| crystal | space group | system | expt. | functional | remark | result |
|---|---|---|---|---|---|---|
| NiAs-type chromium monotelluride | - | (10-10)-oriented surface, thickness t = 7.0 Å | - | revPBE | - | density of states within about 0.2 eV of the Fermi level 0.383 states/eV per atom; spin polarisation near the Fermi level 27.12 %; largest spin moment on one atom 4.044 μB |
| sulvanite-type copper niobium sulfide | - | neutral Cu vacancy (V_Cu), 32-atom supercell, referenced to the pure elements | - | MACE-MPA-0 (machine-learned potential) | - | formation energy 0.59 eV |
| PtS2 (platinum(IV) sulfide) | #164 | free-standing 2D crystal, 1L | - | HSE06 | - | calculated smallest direct gap 2.837 eV |
| WS2 (tungsten disulphide) | #194 | free-standing 2D crystal, number of layers: 2 | - | PBE+D3(BJ) | - | hole mass (harmonic mean over directions) 0.883 m_e |
| indium scandium oxide (InScO3) | #156 | - | - | HSE06 | - | calculated smallest direct gap 3.637 eV |
| α-stannous oxide | #129 | free-standing 2D crystal, number of layers: 3 | SnO (P4/nmm): electron affinity = 3.8 eV (printed film about 4 nm thick, UPS) | rev-vdW-DF2 | - | electron affinity 3.83 eV |
| TiSn3S4Se4 | #160 | - | - | PBEsol | doubtful | lattice constant c 17.64 Å |
| TaC (tantalum monocarbide) | - | thin (001)-oriented layer, around 9 angstroms thick, outermost tantalum swapped out for niobium | - | PBEsol | - | calculated band gap 0.00 eV |
| Ca2NI | R-3m | neutral I vacancy, 28-atom cell, from the pure elements | - | LDA | doubtful: it includes the strain energy of another functional's geometry | formation energy 3.90 eV |
| Mg2SnSiN4 | I-4 | (100) surface, 4.7 Å film | - | HSE06 | - | ionization energy 5.03 eV |
| InGa3SeS3 | #156 | As on the Se site (As_Se), substituted fraction x = 1/4 | - | PBE0+D3(BJ) | - | calculated gap between filled and empty levels 0.000 eV |
| Ga6PAs5 | #8 | (010)-oriented surface, thickness t = 6.1 Å | - | HSE06@PBE | - | electron affinity 4.50 eV |